formula, case, theory, remark, result
H/Si(110) at a coverage of one H on every top-layer Si atom, "etch step (*Si)(*SiH)2SiH + NH3(g) → (*SiH)2SiH(NH2) + *SiH (NH3 breaking the Si-Si back bond), 1.25 nm² cell", transition-state theory on HSE06-D3(BJ)//r2SCAN+rVV10 with a CCSD(T) cluster correction, r2SCAN+rVV10 missed its lab check on barriers, log10 of the reaction rate per free site in s⁻¹ from the gas phase at 1 Torr and 25 °C -17.3; log10 of the reaction rate per free site in s⁻¹ from the gas phase at 1 Torr and 250 °C -8.9; log10 of the reaction rate per free site in s⁻¹ from the gas phase at 1 Torr and 600 °C -4.3; log₁₀[k(25 °C)/s⁻¹] for reaction from the adsorbed complex -11.6
a-SiO2 with 4.1 surface OH sites per nm², "etch step (*O)2Si(OH)2 + H3PO4(g) → (*O)Si(OH)2(OPO(OH)2) + *OH (H3PO4 breaking the Si-O back bond; once the site has reacted with 1 H2O), at the Si that starts bonded to O at 1.61, O at 1.63, O at 1.63 and O at 1.63 Å, whose 1.63 Å bond breaks, 1.45 nm² cell", transition-state theory on RPBE//r2SCAN+rVV10, "r2SCAN+rVV10 missed its lab check on barriers; a higher saddle may lie on the way; one patch of a glass that a learned potential made; one site of one small amorphous model; the surface is metastable, as it has a lower form", log10 of the reaction rate per free site in s⁻¹ from the gas phase at 1 Torr and 250 °C -12.0; log10 of the reaction rate per free site in s⁻¹ from the gas phase at 1 Torr and 600 °C -7.6; log₁₀[k(25 °C)/s⁻¹] for reaction from the adsorbed complex -12.0; log₁₀[k(250 °C)/s⁻¹] for reaction from the adsorbed complex -1.5; log₁₀[k(600 °C)/s⁻¹] for reaction from the adsorbed complex 4.0
otherwise hydrogen-terminated Si(001) 2x1 surface, "reaction Ge2H6(g) → GeH3* + GeH3* (dissociative adsorption) at the two atoms of one dimer (bare Ge and bare Ge), 2.36 nm² cell", transition-state theory on r2SCAN+rVV10, this method missed its lab check on barriers, "log10 of the reaction rate per free site in s⁻¹ from the gas at 1 Torr and 400 °C 0.2; log10 of the reaction rate per free site in s⁻¹ from the gas at 1 Torr and 600 °C 0.5; log10 of the reaction rate per free site in s⁻¹ from the gas at 1 Torr and 800 °C 0.7; log10 of the reaction rate per free site in s⁻¹ from the gas at 1 Torr and 1000 °C 0.9; lg(k/s⁻¹), adsorbed state → TS, at 400 °C 7.7; lg(k/s⁻¹), adsorbed state → TS, at 600 °C 8.6"